HfTa2VS8 (P2/m)
functional: vdW-DF2
average DOS within approximately ±0.4 eV of the Fermi level: 0.454 states/eV per atom
spin polarisation of the electronic states near the Fermi level: 32.71 %
maximum local spin moment: 1.489 μB

Ga6P2NSb3 (P3m1)
functional: PBEsol
average DOS within approximately ±0.4 eV of the Fermi level: 0.175 states/eV per atom

LaPdMnGe2 (I-4m2), moments aligned ↑↑↓
functional: AM05
average DOS within approximately ±0.4 eV of the Fermi level: 0.565 states/eV per atom
spin polarisation of the electronic states near the Fermi level: -1.65 %
maximum local spin moment: 3.429 μB

Mo3GaC2 (P63/mmc)
functional: r2SCAN
average DOS within approximately ±0.4 eV of the Fermi level: 0.651 states/eV per atom
G_Hill: 110.0 GPa
modulus of elasticity (Hill average): 285.1 GPa
elastic stiffness constant C11: 376.8 GPa
elastic stiffness constant C12: 166.9 GPa
elastic stiffness constant C13: 163.2 GPa

Sr4Ni3PdIn4 (Pm), +2% biaxial strain parallel to (010), zero out-of-plane strain
functional: PBEsol
average DOS within approximately ±0.4 eV of the Fermi level: 0.631 states/eV per atom
average in-plane stress (tensile positive): 2.243 GPa

Ru4CoIr7 (C2), -2.4% uniaxial strain along [010]
functional: r2SCAN+rVV10+SOC
average DOS within approximately ±0.4 eV of the Fermi level: 0.937 states/eV per atom

LuSc5Se4Te4 (P-1)
functional: PBEsol
average DOS within approximately ±0.4 eV of the Fermi level: 0.413 states/eV per atom

Ta2WTiSe8 (P-6m2)
functional: LDA
average DOS within approximately ±0.4 eV of the Fermi level: 0.474 states/eV per atom

Ti3Ru2Ir (I4/mmm)
functional: vdW-DF-cx
average DOS within approximately ±0.4 eV of the Fermi level: 0.936 states/eV per atom

Co2P (I4/mmm)
functional: PBEsol
remark: doubtful
average DOS within approximately ±0.4 eV of the Fermi level: 0.699 states/eV per atom

RhCo3Ni2Ga6 (I4/mmm)
functional: HSE06
average DOS within approximately ±0.4 eV of the Fermi level: 0.216 states/eV per atom
spin polarisation of the electronic states near the Fermi level: 0.98 %
maximum local spin moment: 1.642 μB

Ba2FeCu3Ga10 (Cm), pressure: 7.5 GPa
functional: PBEsol
average DOS within approximately ±0.4 eV of the Fermi level: 0.367 states/eV per atom

Zr3PdSi3 (C2/m), (001)-plane biaxial strain: +4.5%
functional: PBEsol
average DOS within approximately ±0.4 eV of the Fermi level: 0.478 states/eV per atom
energy relative to the unstrained structure: 57.41 meV atom⁻¹
average in-plane stress (tensile positive): 11.20 GPa

Zr6C3N2 (C2/m)
functional: r2SCAN
average DOS within approximately ±0.4 eV of the Fermi level: 0.298 states/eV per atom

YCoNi3Sn6 (Cm), -3% biaxial strain in the (001) plane, other dimensions held
functional: BLYP
average DOS within approximately ±0.4 eV of the Fermi level: 0.551 states/eV per atom

Nb6Re7 (R-3m)
functional: OFR2
average DOS within approximately ±0.4 eV of the Fermi level: 0.949 states/eV per atom

Ag8In3Sn (R3m)
functional: HSE06
average DOS within approximately ±0.4 eV of the Fermi level: 0.301 states/eV per atom

Y3Pd2Al7 (R-3m), -1% uniaxial strain along [0001]
functional: PBEsol
average DOS within approximately ±0.4 eV of the Fermi level: 0.496 states/eV per atom
energy relative to the unstrained structure: 1.079 meV atom⁻¹
uniaxial stress σ (positive in tension): -1.696 GPa

Ta3Nb2Fe (Cmmm), ferromagnetic
functional: r2SCAN
average DOS within approximately ±0.4 eV of the Fermi level: 1.036 states/eV per atom
spin polarisation of the electronic states near the Fermi level: 7.59 %
maximum local spin moment: 1.862 μB

Ba3Bi2O7 (I4/mmm), (001)-plane biaxial strain: +3%
functional: HSE06
average DOS within approximately ±0.4 eV of the Fermi level: 0.118 states/eV per atom

Y3Li4Ge4 (Immm), with the lattice vectors of Y3Cu4Ge4
functional: r2SCAN+rVV10
average DOS within approximately ±0.4 eV of the Fermi level: 0.213 states/eV per atom

TaW3Se8 (P-6m2), -1% uniaxial strain along [11-20]
functional: LDA
average DOS within approximately ±0.4 eV of the Fermi level: 0.203 states/eV per atom

AuGaF5 (P4/n)
functional: HSE06+D3(BJ)
remark: doubtful: differences from other cells or methods may come from unequal k-meshes, smearings or other settings
average DOS within approximately ±0.4 eV of the Fermi level: 0.087 states/eV per atom

SnMo3SSe7 (P3m1)
functional: SG4
average DOS within approximately ±0.4 eV of the Fermi level: 0.220 states/eV per atom